Computed values

Within LDA, GeSeS in No. 10 (remark: doubtful: it includes the strain energy of another functional's geometry) is found to have a ΔEf of -0.25 eV per atom.
HfCuZn in P-6m2 was studied in RPA@r2SCAN (remark: doubtful: it includes the strain energy of another functional's geometry), where its ΔEf equals -0.14 eV per atom.
Ti3S2Se2Te2 in P3m1 was studied in HSE06+D3(BJ), where its ΔEf equals -1.23 eV per atom.
Within PBEsol, Pb2Mn2S3Te in No. 6 is found to have a ΔEf of -0.36 eV per atom.
Within SOGGA, Ti5Ru in Cmmm is found to have a ΔEf of -0.24 eV per atom.
LaNiCuZn in No. 160 was studied in r²SCAN, where its ΔEf equals -0.29 eV per atom.
K2TeBr4I2 in No. 12 was studied in optB86b-vdW (remark: doubtful: it includes the strain energy of another functional's geometry), where its ΔEf equals -1.24 eV per atom.
Within PBEsol, Ga3BNP3 in Cm is found to have a ΔEf of -0.21 eV per atom.
HfZr2O6 in No. 8 was studied in r²SCAN, where its ΔEf equals -3.65 eV per atom.
KTlCu4Nb2S8 in No. 6 was studied in SCAN+rVV10 (remark: doubtful: it includes the strain energy of another functional's geometry), where its ΔEf equals -0.87 eV per atom.
In3AlP3As in No. 8 was studied in HSE06, where its ΔEf equals -0.43 eV per atom.
Fe5Al3 in No. 229 was studied in OFR2, where its ΔEf equals -0.22 eV per atom.